{"formula": "rhombohedral Ca3SiO5", "sg": "R3m", "case": "Li on Ca's site, site 9b at 0.18 0.82 0.55, in the growth that favours it most", "xc": "r2SCAN with HSE06 band edges", "remark": "further charges may be stable; The perfect crystal gains by a distortion that a defect or a carrier set off in another calculation, so it is probably unstable at 0 K, and these numbers are for the undistorted form", "formation energy with the Fermi level at midgap [eV]": -0.07}
{"formula": "β-gallium sesquioxide", "sg": "No. 12", "case": "Au substitutional on Ga (AuGa), Wyckoff 4i, x = 0.34, y = 0, z = 0.19, growth conditions giving the defect its lowest formation energy", "xc": "r2SCAN with HSE06 band edges", "formation energy with the Fermi level at midgap [eV]": 3.07}
{"formula": "AgCd₂GaS₄", "sg": "No. 121", "case": "Si substitutional on Ga (SiGa), at the allowed chemical potentials that minimize its formation energy", "xc": "r2SCAN with HSE06 band edges", "formation energy with the Fermi level at midgap [eV]": 0.14}
{"formula": "MgGe₂O₅", "sg": "No. 2", "case": "O vacancy (VO), Wyckoff 2i, x = 0.12, y = 0.95, z = 0.25, growth conditions giving the defect its lowest formation energy", "xc": "r2SCAN with HSE06 band edges", "remark": "further charges may be stable", "formation energy with the Fermi level at midgap [eV]": 0.90}
{"formula": "barium hexafluoroplumbate(IV)", "sg": "No. 148", "case": "F self-interstitial (Fᵢ), at the allowed chemical potentials that minimize its formation energy", "xc": "r2SCAN with HSE06 band edges", "formation energy with the Fermi level at midgap [eV]": 2.08}
{"formula": "LaAg3P2S8", "sg": "C2/c", "case": "Mg on La's site, in the growth that favours it most", "xc": "r2SCAN with HSE06 band edges", "formation energy with the Fermi level at midgap [eV]": 0.02}
{"formula": "bismuth sesquioxide", "sg": "No. 14", "case": "O self-interstitial (Oᵢ), at the allowed chemical potentials that minimize its formation energy", "xc": "r2SCAN with HSE06 band edges", "remark": "further charges may be stable", "formation energy with the Fermi level at midgap [eV]": 0.36}
{"formula": "BaGaAlTe4", "sg": "P4/nbm", "case": "Mg on Al's site, in the growth that favours it most", "xc": "r2SCAN+rVV10 with HSE06 band edges", "formation energy with the Fermi level at midgap [eV]": 0.46}